Simulation summary

Crystal  Symmetry  Method  Result
trigonal manganese silicon telluride (Mn<sub>3</sub>Si<sub>2</sub>Te<sub>6</sub>)  P-31c  r2SCAN+rVV10  VB effective density of states at room temperature 1.1e+19 per cm³; ΔE to next VB (same spin) 0.00 eV; energy spacing ΔE between the α- and β-spin valence-band tops 0.59 eV
monoclinic Sr<sub>3</sub>Cu<sub>2</sub>Zn<sub>4</sub> intermetallic  C2/m  r2SCAN  electronic DOS at the Fermi energy 0.66 per eV per atom
Ag9Au4Zn11  Cmmm  r2SCAN  ω<sub>p</sub> 6.18 eV; Fermi velocity v<sub>F</sub> (rms) 9.98 ×10⁵ m/s; interconnect figure of merit ρλ 13.7 ×10⁻¹⁶ Ω m²; minimum plasma energy ħω_p 5.75 eV; plasma frequency along the direction where it is highest 6.85 eV; best-axis ρλ 10.6 ×10⁻¹⁶ Ω m²
monoclinic CFeMnSc<sub>2</sub>Si<sub>2</sub>  Cm  r2SCAN  electric field gradient V<sub>zz</sub> at Mn -4.42 ×10²¹ V/m²; Mn quadrupolar asymmetry parameter η<sub>Q</sub> 0.13; absolute value of the nuclear quadrupole coupling constant of manganese 35.2 MHz; highest-frequency Mn NQR line 10.5 MHz; electric field gradient V<sub>zz</sub> at Fe -4.66 ×10²¹ V/m²; Fe quadrupolar asymmetry parameter η<sub>Q</sub> 0.07
LiGeSbSe3  P3m1  r2SCAN  effective mass of holes in the a–b plane 0.58 m_0; hole effective mass along the c axis 0.69 m_0
triclinic calcium chromium tungsten oxide (Ca<sub>2</sub>CrWO<sub>6</sub>)  P-1  r2SCAN+U shifted to the HSE06 gap  computed absorption onset relative to the band gap 0.73 eV; direct absorption onset at α = 10 μm⁻¹ 3.19 eV; direct absorption coefficient at 589 nm 1.2 per μm; ideal PCE at 0.5 μm absorber thickness (direct transitions only) 11.5 %
monoclinic K<sub>3</sub>Cm(PO<sub>4</sub>)<sub>2</sub>  P2<sub>1</sub>/m  r2SCAN  E_above_hull 0.0 meV atom⁻¹; E<sub>coh</sub> 5.33 eV atom⁻¹; density ρ 4.61 g cm⁻³; net magnetic moment 0.00 μB per formula unit; DFT+SOC formation energy -2.764 eV atom⁻¹
trigonal Ho<sub>7</sub>Co<sub>6</sub>Sn<sub>23</sub> intermetallic  P-3m1  r2SCAN  ω<sub>p</sub> 1.89 eV; Fermi velocity v<sub>F</sub> (rms) 3.40 ×10⁵ m/s; interconnect figure of merit ρλ 52.8 ×10⁻¹⁶ Ω m²; minimum plasma energy ħω_p 1.70 eV; plasma frequency along the direction where it is highest 2.22 eV; best-axis ρλ 42.3 ×10⁻¹⁶ Ω m²
Ca2Pt3InSi4  P-4m2  r2SCAN  per-atom electron population of the occupied Pt(5d) states 9.0; band center ε_5d − E<sub>F</sub> of occupied Pt states -4.25 eV; per-atom electron population of the occupied In(5s) states 1.0; band center ε_5s − E<sub>F</sub> of occupied In states -7.12 eV; per-atom electron population of the occupied In(5p) states 2.3; band center ε_5p − E<sub>F</sub> of occupied In states -4.54 eV
hexagonal Sc<sub>3</sub>Co<sub>2</sub>IrSn<sub>3</sub> intermetallic  P-62m  r2SCAN  DOS at E<sub>F</sub> with SOC 0.43 per eV per atom
hexagonal europium triperchlorate (Eu(ClO<sub>4</sub>)<sub>3</sub>)  P6<sub>3</sub>/m  r2SCAN shifted to the HSE06 gap  ordinary index n<sub>o</sub> at 589 nm (E ⊥ c) 2.24; refractive index at 589 nm for light polarized along c 3.10
tetragonal copper magnesium tin telluride (Cu<sub>2</sub>MgSnTe<sub>4</sub>)  I-42m  r2SCAN + SOC  SO split-off energy 0.48 eV; VB spin splitting 10 meV; spin-splitting coefficient α<sub>VB</sub> 0.25 eV Å; conduction-band spin splitting 2 meV; conduction-band spin-splitting coefficient α 0.31 eV Å
hexagonal ZnSn intermetallic  P6<sub>3</sub>/mmc  r2SCAN  reflectance at 450 nm 81 %; reflectance at 550 nm 73 %; reflectance at 633 nm 82 %; reflectance at 650 nm 83 %
Na3Sr2US6  C2/m  HSE06  computed direct gap E<sub>g</sub>^dir 2.87 eV
tetragonal Sc<sub>3</sub>MgZr<sub>2</sub> intermetallic  P4/mmm  r2SCAN  absolute value of the nuclear quadrupole coupling constant of zirconium 4.42 MHz; highest-frequency Zr NQR line 1.33 MHz
monoclinic calcium gold nitride (Ca<sub>12</sub>Au<sub>5</sub>N<sub>2</sub>)  C2/m  r2SCAN  per-atom electron population of the occupied Au(5d) states 9.9; band center ε_5d − E<sub>F</sub> of occupied Au states -5.04 eV; per-atom electron population of the occupied N(2p) states 4.9; band center ε_2p − E<sub>F</sub> of occupied N states -2.65 eV